Simulation summary

| crystal | symmetry | functional | remark | electron band mass [m0] |
|---|---|---|---|---|
| trigonal Ra1 Se3 Sr2 | P-3m1, #164 | vdW-DF2 | - | 0.44 |
| MgHgZn3Te5 | R3m | r2SCAN+D3(BJ) | - | 0.09 |
| CsRbGeF4Br2 | I-4m2 | TM | - | 0.61 |
| monoclinic In1 Si1 Te3 | C2/m, #12 | rVV10 | doubtful | 0.07 |